Simulation summary

Zr2In (P6_3/mmc) | LDA (VWN) | DOS near E_F (about ±0.2 eV) 1.126 states/eV per atom
Nb2Mn3Ge (R-3m), neutral Mn vacancy, 24-atom cell, from the pure elements | r2SCAN | defect formation energy 2.1 eV
Pb4SnSe2Te3 (Cm) | HSEsol | calculated electronic band gap 0.8 eV
Ti7Rh (Immm) | BEEF-vdW | DOS near E_F (about ±0.2 eV) 1.409 states/eV per atom
Pt8PdAl2 (C2/m), (001) surface plane, 17.8 Å film | HSE06 | DOS near E_F (about ±0.2 eV) 0.529 states/eV per atom
Au6CuIn2 (P4_2/mnm), (001) surface plane, 8.0 Å film | r2SCAN | specific surface energy 1.0 J m⁻²
Ti2InN MAX phase, boron at the nitrogen position, 1 in 8 | r2SCAN | DOS near E_F (about ±0.4 eV) 0.499 states/eV per atom
CoCu2Al (C2/m) | BEEF-vdW | net spin moment 0.2 Bohr magnetons per atom
Ag2HgBr4 (I-42m), (101) surface, 16.1 Å film | r2SCAN | E_vac − E_VBM 6.8 eV
Ti3HfCN3 (Pm-3m), Sn substituting for Hf, 1 in 4 | r2SCAN | DOS near E_F (about ±0.4 eV) 0.380 states/eV per atom
ordered Sc2Hf0.5Ti0.5NbGe2 (I-42m) | MACE-MPA-0 (machine-learned potential) | VRH shear modulus G 49.05 GPa | Young's modulus (Voigt–Reuss–Hill average) 127.1 GPa | highest Gamma-point phonon wavenumber of the calculated cell 229.6 1/cm | enthalpy of mixing ΔH_mix from the P-4m2 end members Sc2TiNbGe2 and Sc2HfNbGe2 8.608 meV per atom | ν_H 0.296 | v_L (polycrystal) 5.146 km/s
SrRuSn3 (I4mm), (100) surface plane, 7.2 Å film | r²SCAN+SOC | work function 3.9 eV
Ca2Pt3InAl4 (P-4m2), yttrium at the calcium position, 12.5% Y | r²SCAN+SOC | DOS near E_F (about ±0.4 eV) 0.451 states/eV per atom
BaPdSn (P213), neutral H interstitial, 24-atom cell | PBEsol | DOS near E_F (about ±0.4 eV) 0.406 states/eV per atom
orthorhombic PtSi (Pnma), tin at the platinum position, 1 in 16 | PET-OMat-S (machine-learned potential) | ΔE_sub 3.5 eV
Pd5CuIn4 (P4/mmm) | r2SCAN | unit-cell parameter a 3.229 Å | unit cell dimension c 15.89 Å | ρ_calc 10.57 g/cm3 | ⟨d_NN⟩ 2.767 Å | min. internuclear distance 2.674 Å
Ti8N3O2 (C2/m) | PBEsol | unit-cell parameter a 10.29 Å | unit-cell edge length b 5.889 Å | unit cell dimension c 5.154 Å | ρ_calc 5.193 g/cm3 | ⟨d_NN⟩ 2.059 Å | cell angle beta (conventional cell) 110.6 degrees
Ta2O5 (Cmmm), neutral carbon interstitial, 28-atom cell, from the pure elements | PBEsol | defect formation energy 3.7 eV
A15 V3Ir, lead at the iridium position, 12.5% Pb | HSE06 | DOS near E_F (about ±0.4 eV) 0.564 states/eV per atom
Hf2STe3 (C2/m), neutral Hf-on-Te antisite (site 2 of 3), 36-atom cell | r²SCAN+D3(BJ) | DOS near E_F (about ±0.4 eV) 0.318 states/eV per atom
Y4SiPTe2 (P2/m), arsenic at the silicon position, 1 in 4 | SevenNet-l3i5 (machine-learned potential) | ΔE_sub -1.4 eV
VNiP (P-62m), iron at the nickel position, 1 in 9 | PBEsol | ΔE_sub -0.1 eV
Ba2AuO2Cl (R-3m), neutral gold vacancy, 42-atom cell | r²SCAN+D3(BJ) | total spin magnetic moment of the cell 1 μB | largest local spin magnetic moment μ_spin 0.070 μB
TaVAl6 (P4/mmm), germanium at the aluminum position (next to 8 Al and 4 V), 4.17% Ge | PBEsol | DOS near E_F (about ±0.4 eV) 0.310 states/eV per atom
BaTeSe2 (C2/c) | PBEsol | ΔE_f -1.0 eV/atom
InGa4AsSb4 (Imm2), (100) surface, 6.5 Å film | PBEsol | E_vac − E_VBM 4.7 eV
SrMg2Ir2, (100) film, about 11 Å thick (on the ordered crystal's own axes) | LDA | work function 4.0 eV
scheelite-type LuVO4 (I4_1/a), calcium at the lutetium position, 1 in 4 | HSE06 (remark: doubtful: it includes the strain energy of another functional's geometry) | ΔE_sub 4.6 eV
Sc8As3PTe3 (R-3m), neutral scandium vacancy (5-fold site), 30-atom cell, from the pure elements | vdW-DF3-opt1 (remark: doubtful: it includes the strain energy of another functional's geometry) | defect formation energy 2.3 eV
CrMn2Co (P4/mmm), neutral manganese-on-chromium antisite defect, 32-atom cell | PBEsol (remark: doubtful) | DOS near E_F (about ±0.4 eV) 0.747 states/eV per atom | spin polarization near the Fermi level 34.71 % | total spin magnetic moment of the cell 39.29 μB | largest local spin magnetic moment μ_spin 2.359 μB
Co3Cu (P4/mmm) | PET-OMat-S (machine-learned potential) | VRH shear modulus G 80.14 GPa | Young's modulus (Voigt–Reuss–Hill average) 207.8 GPa | stiffness matrix element C11 308.6 GPa | stiffness matrix element C12 72.80 GPa | stiffness matrix element C13 138.9 GPa | stiffness matrix element C33 218.6 GPa
Cu3Au-type Pt3In, germanium at the indium position, 1 in 8 | LDA | DOS near E_F (about ±0.4 eV) 0.676 states/eV per atom